First-principles data

amorphous InGaZnO4 (cooled at 270 K/ps), O atom (neighbours Ga at 1.89 Å (which has 4 O), In at 2.15 Å (6 O), In at 2.30 Å (5 O), In at 2.37 Å (4 O); 2.45 Å from the defect) at interstitial H (charge -1; as H on metal; nearest metals In at 1.9 Å, In at 1.9 Å, Zn at 2.9 Å, Ga at 3.1 Å and Zn at 3.7 Å) | r2SCAN (remark: not checked against measurements; a learned potential made the glass; usually not the lowest form at this charge; without the cell's charged background, about 0.2 eV higher per unit of positive charge; with the core hole its sign may differ) | initial-state contribution to the O 1s binding energy shift from the average over O atoms in the defect-free film: -0.09 eV | defect-induced initial-state shift in the O 1s binding energy of the same atom: -0.47 eV
β-Si3N4(0001) with 6.0 NH2 and 6.0 NH per nm², reaction N-H* + Sn(NMe2)4 → N-Sn(NMe2)3* + HNMe2 (first ligand exchange), 1.50 nm² cell | ωB97M-V//r2SCAN+rVV10 (remark: r2SCAN+rVV10 missed its lab check on barriers; a higher saddle may lie on the way; includes a rearrangement after desorption) | overall energy barrier including desorption (largest rise from any state to a later one): 1.19 eV
substitutional Co on Al sites at the Σ3 (112)[1-10] STGB in CsCl-structured RuAl, 2.29 at/nm² of solute | PBEsol + Landauer transport (remark: the same calculation in r2SCAN missed its lab check on pure metals' clean boundaries; what a magnetic solute adds depends strongly on the functional; the functionals differ on the solute's moment; may not be converged) | solute-induced increase in specific grain boundary resistance: 0.433 fΩ m² | specific resistance: 1.05 fΩ m² | average reflection probability R: 59.1 % | G/A (Landauer): 0.5598 ×10¹⁵ S/m²
amorphous Al2O3 surface with F at an areal density of 7.2 atoms/nm², Cl atom (bonded to Si, and to Al of the surface) of intact adsorbed SiMe3Cl, coverage 0.90 × 10¹⁴ cm⁻² | PBEsol ΔSCF on r2SCAN+rVV10 geometries (remark: its lab check passed, but had no case like this; one small patch, and a learned potential made the glass; the surface is metastable, as it has a lower form) | Cl 2p3/2 core ionization energy (relative to the vacuum level of the surface with no adsorbate, calibrated using one experimental peak): 206.43 eV